Ni2PdSn2 (space group No. 156), +1.5% equibiaxial strain in (0001) / DFT-r2SCAN / mean density of states in a window of roughly ±0.2 eV centred on E_F: 0.438 states/eV per atom / strain energy per atom: 6.461 meV atom⁻¹ / half-trace of the in-plane stress tensor (compression negative): 4.285 GPa
Ti4NbCo5 (space group No. 123), at 8 gigapascals / rMS-RPBEl (remark: doubtful) / mean density of states in a window of roughly ±0.2 eV centred on E_F: 0.719 states/eV per atom / largest atomic spin magnetic moment: 1.088 μ_B
ordered Ta0.5Nb0.5Pd3 (space group No. 187), +2% equibiaxial strain in (11-20) / HSEsol+SOC / mean density of states in a window of roughly ±0.2 eV centred on E_F: 0.385 states/eV per atom
Ba2SnAl (space group No. 160), fixed Ba2GaAl cell / TM (remark: doubtful) / mean density of states in a window of roughly ±0.2 eV centred on E_F: 0.841 states/eV per atom / average Fermi velocity: 3.101 10⁵ m/s
Au7Al (space group No. 139) / DFT (LDA) / mean density of states in a window of roughly ±0.2 eV centred on E_F: 0.289 states/eV per atom
Ag2NiAl4 (space group No. 166) / DFT (LDA) / mean density of states in a window of roughly ±0.2 eV centred on E_F: 0.276 states/eV per atom
NbSnS2Se2 (space group No. 164), -0.5% equibiaxial strain in (0001) / DFT-r2SCAN / mean density of states in a window of roughly ±0.2 eV centred on E_F: 0.351 states/eV per atom
ZrCuAl (space group Imma), +3% uniaxial strain along [010], other dimensions held / DFT-r2SCAN / mean density of states in a window of roughly ±0.2 eV centred on E_F: 1.100 states/eV per atom / strain energy per atom: 10.11 meV atom⁻¹ / σ_uniaxial (tensile > 0): 6.543 GPa
YPd2Sb (space group No. 194) / DFT-PBEsol / mean density of states in a window of roughly ±0.2 eV centred on E_F: 0.602 states/eV per atom
Hf2V3N5 (space group No. 187) / DFT (LDA) / mean density of states in a window of roughly ±0.2 eV centred on E_F: 0.391 states/eV per atom
Sc2MnCo3 (space group No. 65) / optB88-vdW / mean density of states in a window of roughly ±0.2 eV centred on E_F: 0.456 states/eV per atom / degree of spin polarisation around E_F: 51.11 % / largest atomic spin magnetic moment: 2.865 μ_B
TaW5 (space group C2/m) / DFT-r2SCAN / mean density of states in a window of roughly ±0.2 eV centred on E_F: 0.346 states/eV per atom / G_H: 143.6 GPa / Hill-averaged Young's modulus: 371.6 GPa / Hill-averaged Poisson ratio: 0.294 / longitudinal sound speed in the polycrystalline material: 5.114 km s⁻¹ / aggregate shear-wave velocity V_S: 2.763 km s⁻¹
YWF6 (space group Fm-3m), +1% biaxial strain in the (001) plane / DFT (LDA) / mean density of states in a window of roughly ±0.2 eV centred on E_F: 1.646 states/eV per atom
VMo8 (space group No. 139) / BEEF-vdW / mean density of states in a window of roughly ±0.2 eV centred on E_F: 0.580 states/eV per atom
ZrIrNiSn (space group No. 160), +2.4% strain applied along the [11-20] axis / DFT-PBEsol / mean density of states in a window of roughly ±0.2 eV centred on E_F: 0.796 states/eV per atom / average Fermi velocity: 2.942 10⁵ m/s / strain energy per atom: 1.683 meV atom⁻¹ / σ_uniaxial (tensile > 0): 1.461 GPa
PtCo (space group R-3m), on the lattice of PtRu / LDA+SOC / mean density of states in a window of roughly ±0.2 eV centred on E_F: 1.256 states/eV per atom / largest atomic spin magnetic moment: 1.849 μ_B / highest atom-resolved orbital moment m_L in absolute value: 0.107 μ_B; vs observed: unstrained PtCo (CuAuI type, P4/mmm): ordered moment = 1.6 μB (for Co, atomically ordered)